Computed values

## amorphous Sb21As15Se64
r2SCAN+rVV10 results
remark: a learned potential made the glass
ρ: 4.881 g/cc
Young's modulus: 17.6 GPa
mean bond distance: 2.548 Å
formation energy relative to the pure elements: -0.103 eV atom⁻¹

## amorphous germanium-arsenic-selenium (26 at.% Ge, 38 at.% As and 36 at.% Se)
r2SCAN with HSE06's shift results
remark: a learned potential made the glass; this method failed a lab check: Tauc gap, between like materials
calculated Tauc-plot optical bandgap: 1.14 eV

## a-Al14.8Ca14.8Si14O38.9N17.5
r2SCAN+rVV10 results
remark: a learned potential made the glass
ρ: 2.895 g/cc
Young's modulus: 112 GPa
average cation coordination number: 4.64
mean bond distance: 2.031 Å
formation energy relative to the pure elements: -2.59 eV atom⁻¹

## amorphous germanium-tellurium (35 at.% Ge and 65 at.% Te)
r2SCAN+rVV10 results
remark: a learned potential made the glass
ρ: 5.443 g/cc
Young's modulus: 24.4 GPa
⟨CN⟩: 2.74
mean bond distance: 2.684 Å
formation energy relative to the pure elements: 0.0563 eV atom⁻¹

## amorphous Si61La34Al5 oxynitride with 19% N
r2SCAN with HSE06's shift results
remark: a learned potential made the glass
refractive index at 633 nm: 1.826

## amorphous arsenic-selenium (26 at.% As and 74 at.% Se)
r2SCAN+D3 results
remark: a learned potential made the glass
calculated energy gap excluding band tails: 1.56 eV

## a-In-Zn-Sn-W-O (cation ratio In:Zn:Sn:W = 57:26:11:6)
r2SCAN with HSE06's shift results
remark: a learned potential made the glass
calculated Tauc-plot optical bandgap: 2.39 eV
refractive index at 633 nm: 2.108

## a-(Sn0.76Zr0.24)O2
r2SCAN+rVV10 results
remark: a learned potential made the glass
ρ: 6.225 g/cc
Young's modulus: 130 GPa
average cation coordination number: 6.08
mean bond distance: 2.089 Å
formation energy relative to the pure elements: -2.18 eV atom⁻¹